Calculated properties

At the DFT-r2SCAN level, tetragonal NbZr₂CN₂ (space group I4mm, #107) shows a ΔH_f of -1.4 eV per atom. According to PET-OMat-S (machine-learned potential), monoclinic CaLi₂SiSTe₃ (space group Cm, #8) has a ΔH_f of -0.9 eV per atom. At the MS2 level, tetragonal ZrRu₂Sb (space group P4/mmm, #123) shows a ΔH_f of -0.5 eV per atom. At the DFT-PBEsol level, Rh2Sn3Ge (space group Fmm2) shows a ΔH_f of -0.4 eV per atom. According to r2SCAN+SOC, tetragonal HgAu₅Cu₂ (space group I4/mmm, #139) has a ΔH_f of 0.0 eV per atom. According to WC, monoclinic SiN₃Cl (space group P2₁/m, #11) (remark: doubtful: it includes the strain energy of another functional's geometry) has a ΔH_f of 0.2 eV per atom. According to MS-B86bl, tetragonal MgNbSb (space group P4/nmm, #129) has a ΔH_f of -0.3 eV per atom. According to revTPSS, orthorhombic Rh₃Al₅ (space group Cmm2, #35) (remark: doubtful: it includes the strain energy of another functional's geometry) has a ΔH_f of -0.7 eV per atom. At the PET-OMat-S (machine-learned potential) level, tetragonal MgCuNi₂C (space group P4/mmm, #123) shows a ΔH_f of 0.0 eV per atom. According to DFT-PBEsol, monoclinic SrTa₂S₄O₂ (space group C2, #5) has a ΔH_f of -1.8 eV per atom. According to DFT (LDA), Cs3LiMoWO8 (space group P3m1) (remark: doubtful: it includes the strain energy of another functional's geometry) has a ΔH_f of -2.4 eV per atom. According to LAK, rhombohedral ordered GeS₀.₄Se₀.₄Te₀.₂ (space group R3m, #160) (remark: doubtful: it includes the strain energy of another functional's geometry) has a ΔH_f of -0.1 eV per atom. According to PET-OMat-S (machine-learned potential), tetragonal NaSrP (space group P4/nmm, #129) has a ΔH_f of -0.6 eV per atom. According to SevenNet-0 (machine-learned potential), trigonal ZrSi₄C₅ (space group P3m1, #156) has a ΔH_f of -0.2 eV per atom. According to r2SCAN+D3(BJ), monoclinic magnesium metaphosphate (MgP₂O₆) (space group C2/m, #12) has a ΔH_f of -2.4 eV per atom. According to DFT-PBEsol, tetragonal VNi₂Al₃ (space group P4/mmm, #123) has a ΔH_f of -0.5 eV per atom. According to SCAN, orthorhombic Al₄N₃Sb (space group Pmm2, #25) (remark: doubtful: it includes the strain energy of another functional's geometry) has a ΔH_f of -1.0 eV per atom. At the DFT-r2SCAN level, cubic Ti₂MoNi (space group Fm3̄m, #225) shows a ΔH_f of -0.3 eV per atom. At the OFR2 level, cubic HfTaNbCu (space group F4̄3m, #216) shows a ΔH_f of 0.1 eV per atom. According to DFT-r2SCAN, rhombohedral La₂BiAs (space group R3̄m, #166) has a ΔH_f of -1.6 eV per atom. At the OFR2 level, orthorhombic Zn₂Cd₅Te₇ (space group Imm2, #44) (remark: doubtful: it includes the strain energy of another functional's geometry) shows a ΔH_f of -0.5 eV per atom. At the DFT-r2SCAN level, orthorhombic ordered Sn₀.₃₇₅Si₀.₁₂₅Ge₀.₅ (space group Amm2, #38) shows a ΔH_f of 0.1 eV per atom. According to MACE-MPA-0 (machine-learned potential), tetragonal MgCu₂Al₃ (space group P4/mmm, #123) (remark: doubtful: it relaxed to a cell whose proportions differ from the given one's by over 8%) has a ΔH_f of -0.1 eV per atom. At the DFT-r2SCAN level, rhombohedral BeHgZn₃S₅ (space group R3m, #160) shows a ΔH_f of -0.8 eV per atom.